DFT results

Task: estimate the DFT-PBEsol result for orthorhombic As1 Cs2 In1 in Amm2 (remark: doubtful: the gap is so narrow that the bands may be inverted).
Answer: electron effective mass 0.42 m₀

Task: estimate the MS-B86bl result for monoclinic Ca2 Se5 Si1 in Cm (remark: doubtful).
Answer: electron effective mass 0.39 m₀

Task: estimate the mBEEF result for CsRbLi2Se2 in P4mm.
Answer: electron effective mass 0.34 m₀

Q: What does DFT-r2SCAN give for SnSi2Ge2 in Cm?
A: The electron effective mass is 0.24 m₀.

Q: What does DFT (LDA) give for trigonal ordered Cd₀.₇₅Mg₀.₂₅Se₀.₅Te₀.₅ in P3m1?
A: The electron effective mass is 0.08 m₀.

Q: What does r²SCAN+rVV10 give for wolframite-type MgMoO₄?
A: The electron effective mass is 1.80 m₀.

Task: estimate the DFT-HSE06 result for orthorhombic ordered Cd₀.₈Mg₀.₂Se₀.₈Te₀.₂ in Imm2.
Answer: electron effective mass 0.13 m₀

Task: estimate the PBEsol+D3 result for monoclinic Pb1 S1 Se2 Te1 Zn3 in Cm.
Answer: electron effective mass 0.24 m₀

Q: What does SCAN give for MgAgAlTe3 in Cm?
A: The electron effective mass is 0.17 m₀.

Task: estimate the DFT-PBEsol result for cubic Bi1 Mg1 Tl1 in F4̄3m.
Answer: electron effective mass 0.16 m₀

Task: estimate the r²SCAN+D3(BJ)-ATM result for tetragonal As1 O10 Sb1 Ta2 in P4̄.
Answer: electron effective mass 0.57 m₀

Q: What does DFT (LDA) give for KCa2InI6 in R3?
A: The electron effective mass is 0.76 m₀.

Task: estimate the AM05 result for tetragonal Ba1 Cl1 F5 Si1 in I4mm.
Answer: electron effective mass 0.53 m₀

Task: estimate the DFT-r2SCAN result for tetragonal As1 Cl1 F4 Fr2 O1 in I4mm.
Answer: electron effective mass 0.93 m₀

Task: estimate the revTPSS result for Ti2SnO6 in P-31m.
Answer: electron effective mass 0.78 m₀

Q: What does DFT-PBEsol give for trigonal C1 In1 La1 N2 O2 in P3m1?
A: The electron effective mass is 0.75 m₀.

Q: What does r²SCAN+rVV10 give for triclinic ordered HfS₀.₅Se₁.₅ in P1̄ (remark: doubtful)?
A: The electron effective mass is 0.43 m₀.

Task: estimate the DFT-PBEsol result for InGaPoSe2 in Cc.
Answer: electron effective mass 0.13 m₀

Q: What does rVV10 give for monoclinic As1 S2 Sb3 Se4 in Cm (remark: doubtful: the gap is so narrow that the bands may be inverted)?
A: The electron effective mass is 0.44 m₀.

Q: What does DFT-r2SCAN give for rhombohedral ordered Cd₀.₆Zn₀.₄S₀.₂Se₀.₈ in R3m?
A: The electron effective mass is 0.11 m₀.

Task: estimate the DFT-r2SCAN result for trigonal Hf1 O9 Sr3 Ti2 in P3̄m1.
Answer: electron effective mass 0.66 m₀

Q: What does BEEF-vdW give for rhombohedral ordered Mg₀.₄Cd₀.₂Zn₀.₄O in R3̄m?
A: The electron effective mass is 0.23 m₀.

Q: What does DFT-r2SCAN give for In4Al4PAs7 in R3m?
A: The electron effective mass is 0.08 m₀.

Task: estimate the r²SCAN+D3(BJ) result for Cs5CuSb2 in R-3m.
Answer: electron effective mass 0.48 m₀